GaN (P63mc) with Zr on 6.25% of the Ga sites (2.7×10²¹ cm⁻³), periodic array of neutral dopants, at the undoped r2SCAN lattice, no spin-orbit coupling | TASK on r2SCAN geometries (remark: not checked against measurements; dopant states pin the Fermi level, so the carrier count is an estimate) | second-lowest minority-spin Zr d conduction-band level, mean energy above the VBM: 5.54 eV | minimum of the second-lowest minority-spin Zr d-derived conduction-band level relative to the valence band maximum: 4.91 eV | E$_{max}$ of the second-lowest minority-spin Zr d level in the CB, referenced to the valence band maximum: 7.00 eV | occupation of the second-lowest Zr-d state within the conduction band (minority-spin channel): 0.0 % | Zr share of the second-lowest minority-spin Zr d level in the conduction band: 49 %
F-43m GaAs with [Zr_Ga] = 1.4×10²¹ cm⁻³ (6.25% of Ga sites), without spin-orbit coupling, periodic arrangement of neutral dopant atoms, undoped bulk r2SCAN cell dimensions | LAK on r2SCAN geometries (remark: not checked against measurements) | second-lowest minority-spin Zr d conduction-band level, mean energy above the VBM: 4.38 eV | minimum of the second-lowest minority-spin Zr d-derived conduction-band level relative to the valence band maximum: 4.05 eV | E$_{max}$ of the second-lowest minority-spin Zr d level in the CB, referenced to the valence band maximum: 4.74 eV | occupation of the second-lowest Zr-d state within the conduction band (minority-spin channel): 0.0 % | Zr share of the second-lowest minority-spin Zr d level in the conduction band: 30 %